{"formula": "non-crystalline In–Ga–Zn oxide with [In]:[Ga]:[Zn] = 2:3:1", "case": "Ga atom (neighbours O at 1.81 and 1.89 Å; H at 1.58 and 1.62 Å; nearest metal Ga at 3.03 Å; 1.58 Å from the defect) at an O vacancy holding two H (charge 0; as two H on metals; the missing O was bonded to 2 In, 1 Ga and 1 Zn; nearest metals In at 1.8 Å, Ga at 2.1 Å, Zn at 2.4 Å, In at 2.4 Å and In at 3.4 Å)", "xc": "r²SCAN", "remark": "such values missed their lab check; a learned potential made the glass", "⁷¹Ga quadrupole coupling constant (C_Q) [MHz]": 16.3, "ηQ": 0.36}
{"formula": "Si(110) surface with its remaining dangling bonds terminated by H", "case": "reaction I* + H* → HI(g) (recombinative desorption) at two bonded surface atoms (Si-I and Si-H), periodic surface cell, 1.25 nm²", "xc": "transition-state theory on r2SCAN+rVV10", "remark": "this method missed its lab check on barriers; the products lie above the transition state", "log10(k/s⁻¹) at 400 °C": -7.5, "log10(k/s⁻¹) at 600 °C": -2.4, "log10(k/s⁻¹) at 800 °C": 0.7, "log10(k/s⁻¹) at 1000 °C": 2.9}
{"formula": "Mn2(CO)10 crystal", "case": "2 formula units per primitive cell of the C2/c molecular crystal", "xc": "r2SCAN+rVV10//rev-vdW-DF2", "remark": "the same calculation in rev-vdW-DF2 missed its lab check on differences between like compounds; melting and decomposition are ignored", "vapour pressure at -50 °C expressed as log₁₀(p/Pa)": -5.4, "vapour pressure at 0 °C expressed as log₁₀(p/Pa)": -1.3, "vapour pressure at 25 °C expressed as log₁₀(p/Pa)": 0.2, "vapour pressure at 50 °C expressed as log₁₀(p/Pa)": 1.4, "subl. temp. (VP = 1 mmHg) [K]": 338}
{"formula": "thermal ALD of RhSi on Si-terminated MnP-type RhSi(011) (axes b < a < c) from Rh(CH2CHCH2)(CO)2, then SiH2Cl2", "case": "doses: 10 Pa for 2 s then 100 Pa for 10 s, with 5 s purges", "xc": "a mean-field microkinetic model on rev-vdW-DF2 (worse than guessing on published processes)", "remark": "this model missed its lab check; growth from the precursor alone may be false; the model has no sink for the precursor's carbon, so any that stays limits growth; some by-products' volatility is assumed; no growth of RhSi, with solid C favoured; that may be false, as this functional puts deposition too far uphill", "net GPC (Rh, 100 °C) [atoms/nm²]": 0.00, "net GPC (Si, 100 °C) [atoms/nm²]": 0.00}